{"formula": "Cr2N (chromium heminitride)", "sg": "#162", "case": "(10-10) surface plane, top layer half a plane of Cr2N, then Cr2N and Cr2N", "xc": "r²SCAN", "half the trace of the surface stress tensor (tensile positive) [N/m]": 0.3}
{"formula": "beta-lanthanum disulphide", "case": "bromine-on-sulfur substitution, site 4c at 0.39 0.25 0.14", "xc": "r2SCAN with HSE06 band edges", "(+1/0) donor level above the valence band [eV]": 1.29, "(+1/0) donor level below the conduction band [eV]": 0.02}
{"formula": "LiYbSb", "sg": "#62", "case": "dilute limit of Mn doping", "xc": "r²SCAN", "remark": "it replaces Yb", "enthalpy of dissolution per solute atom at saturation [eV]": 0.60, "misfit volume ΔV [Å³ per solute atom]": -8.0, "magnetic moment of the solute atom [Bohr magnetons]": 4.5}
{"formula": "Cu2SnO3", "sg": "Imm2", "case": "(132) surface, ending in O (out of SnO2) over Cu", "xc": "r²SCAN", "WF [eV]": 5.73}
{"formula": "ZrRh2Pt", "sg": "P4/mmm", "case": "(001) surface, ending in half a plane of Rh over ZrPt", "xc": "r²SCAN", "half the trace of the surface stress tensor (tensile positive) [N/m]": 1.0}
{"formula": "C12H22CaO14 (calcium D-gluconate)", "sg": "#5", "case": "(101) surface plane, top layer H (out of HO2), then O, H, 2 H, 2 O (out of HO2) and H", "xc": "r2SCAN+rVV10", "change in distance of the outermost H atoms from the slab midplane on relaxation [Å]": -0.41}
{"formula": "Ni3GeS4", "sg": "#5", "case": "(100) surface plane, top layer S, then S and 2 Ni, from the bulk band edges", "xc": "HSE06", "IP [eV]": 6.06}
{"formula": "BaMn3(P2O7)2", "sg": "P21/c", "case": "(100) surface, ending in half a plane of MnO2 over O, from the bulk band edges", "xc": "r2SCAN+U", "IP [eV]": 7.02}
{"formula": "BaTe4O9", "sg": "#15", "case": "chlorine-on-oxygen substitution, site 8f at 0.11 0.26 0.43", "xc": "r2SCAN with HSE06 band edges", "(+1/−1) transition level above the valence band [eV]": 2.42, "(+1/−1) transition level below the conduction band [eV]": 1.88}
{"formula": "Ca2B6O11 (dicalcium hexaborate)", "sg": "#14", "case": "(001) surface plane, top layer BO (out of BO2), then B, O (out of BO2), O, BO, BO, CaO2, 2 O, BO, Ca, BO, BO, Ca, BO, 2 O, CaO2, BO, BO, O and BO2, from the bulk band edges", "xc": "HSE06", "CBM depth below vacuum [eV]": 1.14}
{"formula": "Tl2HfSe3", "sg": "P21/m", "case": "Hf vacancy, in the growth that favours it most", "xc": "r2SCAN+rVV10 with HSE06 band edges", "remark": "further charges may be stable", "E_f(q = 0, EF = E_VBM) [eV]": 1.11, "E_f(q = -4, EF = E_VBM) [eV]": 1.58}
{"formula": "(Sc0.65In0.35)2Ge2O7", "sg": "#12", "case": "disordered solid solution", "xc": "r²SCAN", "remark": "The cell didn't keep the structure that is given, since the atoms of one kind of site moved 0.09 Å together, so its values are those of a distorted form", "average Sc–O bond length [Å]": 2.13, "average In–O bond length [Å]": 2.18}